DFT results

Formula	Symmetry	Case	Method	Remark	Result
CuIrS4	P2/m	-	r2SCAN	doubtful: the gap is so narrow that the bands may be crossed or inverted	theoretical minimum vertical band gap 0.685 eV
ordered Ca3Sn0.5Si0.5O	P4/mmm	-	SG4	without LO-TO splitting	maximum zone-center phonon frequency (no LO-TO splitting) 362 cm^-1
Ag2ZnSiS4	Pc	+1% uniaxial strain along [001]	PBEsol	-	average volume per atom 20.2 Å³/atom
Ba2O6SeZn	R-3m	-	PET-MAD-S 1.6 (machine-learned potential)	-	average volume per atom 13.2 Å³/atom
ordered TiS1.5Te0.5	P3m1	-	TM	-	theoretical band gap 0.00 eV
Cu3Ni2Ru	Pm	-	HSEsol	-	mean density of states in a window of roughly ±0.2 eV centred on EF 0.482 states/eV per atom
PdPu	Pnma	-	WC	-	mean density of states in a window of roughly ±0.2 eV centred on EF 3.956 states/eV per atom; spin polarization around the Fermi energy 87.01 %; maximum atom-resolved spin moment 5.024 μB
Mg2Pb3Se2Te3	Immm	-	r2SCAN	-	mass density 6.816 g cm⁻³; mean distance to the closest neighbouring atom 2.931 Å; a 4.233 Å; b-axis lattice constant 6.354 Å; cell length c 21.94 Å; mean distance between the magnesium site and the 6 closest atoms 2.958 Å